At the LAK on r2SCAN geometries level, an In atom (bonded to 5 O; 2.90 Å from the defect) at interstitial H (charge -1; as H on metal; nearest metals Ga at 1.6 Å, Ga at 2.1 Å, In at 2.9 Å, Ga at 3.0 Å and Ga at 3.0 Å) in amorphous indium gallium oxide with an atomic In:Ga ratio of 1:5 (remark: such values missed their lab check, which had only other elements; a learned potential made the glass; usually not the lowest form at this charge) shows a quadrupole coupling C_Q of ¹¹⁵In of 337 MHz. According to HSE06 on r2SCAN geometries, an In atom (bonded to 5 O; 3.90 Å from the defect) at interstitial H (charge -1; as a hydroxyl; nearest metals In at 2.7 Å, In at 2.8 Å, In at 2.9 Å, In at 3.2 Å and In at 3.7 Å) in amorphous In<sub>2</sub>O<sub>3</sub> (a-In<sub>2</sub>O<sub>3</sub>) (remark: such values missed their lab check, which had only other elements; a learned potential made the glass; metals trap two of the electrons, and in HSE06 such forms are almost never as stable as charge +1) has a quadrupole coupling C_Q of ¹¹⁵In of 245 MHz. At the DFT (r2SCAN) level, an In atom (bonded to 5 O; 3.94 Å from the defect) at an O vacancy with one H 3.8 Å away (charge -1; as H on metal; the missing O was bonded to 3 In and 1 Zn; the metals nearest to the vacant site are Zn at 1.8 Å, In at 1.8 Å, In at 2.2 Å, Zn at 2.9 Å and In at 3.2 Å) in amorphous indium zinc oxide with an atomic In:Zn ratio of 2:1 (remark: such values missed their lab check, which had only other elements; a learned potential made the glass; it may ionize in a larger cell; metals trap two of the electrons, and in HSE06 such forms are almost never as stable as charge +1) shows a quadrupole coupling C_Q of ¹¹⁵In of 324 MHz and a field-gradient asymmetry η of 0.20. At the LAK on r2SCAN geometries level, an In atom (bonded to 5 O; 2.51 Å from the defect) at interstitial H (charge +1; as a hydroxyl; nearest metals Zn at 2.4 Å, In at 2.5 Å, Zn at 2.7 Å, In at 2.8 Å and Ga at 2.8 Å) in non-crystalline In–Ga–Zn oxide with [In]:[Ga]:[Zn] = 3:1:2 (remark: such values missed their lab check, which had only other elements; a learned potential made the glass) shows a quadrupole coupling C_Q of ¹¹⁵In of -184 MHz.